compound & space group & method & remark & net magnetic moment μ [Bohr magnetons per atom] \\
\hline
Ni1 Si1 Y1 & I4$_{1}$md, no. 109 & r2SCAN & - & 0.00 \\
Ga1 Hg1 In1 P4 Sn1 & I-4, no. 82 & r2SCAN+rVV10 & - & 0.00 \\
C6 Ca2 Pd1 & R-3m, no. 166 & r2SCAN & - & 0.00 \\
K1 Mn8 O16 & P1, no. 1 & r2SCAN+U & the magnetic order is undecided & 0.28 \\
CdSc2O4 & Cmcm & r2SCAN & - & 0.00 \\
As1 Cu1 Te1 & Pbcn, no. 60 & r2SCAN & - & 0.00 \\
Ag2 F30 Hg4 Ni3 & P-1, no. 2 & r2SCAN+rVV10 & - & 0.00 \\
Ga1 Ge2 Ni6 Sb1 & P2$_{1}$/c, no. 14 & r2SCAN & - & 0.00 \\
Ca1 Co3 O6 & Cmcm, no. 63 & r2SCAN & the magnetic order is undecided & 0.00 \\
O6 Pb3 Sn1 & R3, no. 146 & r2SCAN & - & 0.00 \\
B2 Co2 U1 & I4/mmm, no. 139 & PBEsol & - & 0.00 \\
Gd1 Hf1 K1 O4 & P-42$_{1}$m, no. 113 & r2SCAN & the magnetic order is undecided & 0.00 \\
C6 La1 Si1 & P-1, no. 2 & r2SCAN+D4 & - & 0.00 \\
Al7 At1 Au24 La16 & Cm, no. 8 & r2SCAN & - & 0.00 \\
Co3 Ni1 Te8 & P2/m, no. 10 & r2SCAN & - & 0.13 \\
Zr5MoN6 & C2/m & r2SCAN & - & 0.00 \\
Mn4Fe8Ru2Si4Bi5 & Cmmm & r2SCAN & - & 1.55 \\
Ba2 Mg1 Pt2 Zn1 & P-4m2, no. 115 & r2SCAN & - & 0.00 \\
LaZnSbO & R-3m & HSE06 & - & 0.00 \\
RuIr2 & P-3m1 & r2SCAN & - & 0.00 \\
NiPd3Sb4 & P2/m & OFR2 & - & 0.00 \\
Al12 Ru4 Y3 & P6$_{3}$/mmc, no. 194 & r2SCAN & the magnetic order is undecided & 0.04 \\
Ir1 Os4 & I4/m, no. 87 & r2SCAN & - & 0.00 \\
P32 Pd1 Zn15 & P1, no. 1 & r2SCAN & - & 0.00 \\